| Compound | Symmetry | Theory | Remark | Result |
|---|---|---|---|---|
| MgAl<sub>2</sub>TiO<sub>6</sub> | R3, #146 | rigid-ion Morse (force field) | - | softest optical mode frequency at q = 0 (negative if unstable) 225.8 cm-1 |
| gallium vanadate (GaVO<sub>4</sub>) | Fd-3m, #227 | PBEsol | - | compression modulus 187 GPa |
| BiSbTe<sub>2</sub>S | P2/m, #10 | rVV10 | - | V/N 32.0 Å³/atom |
| SnSi<sub>4</sub>O<sub>9</sub> | C2, #5 | r2SCAN | without LO-TO splitting | highest optical phonon frequency at Γ 1105 cm-1 |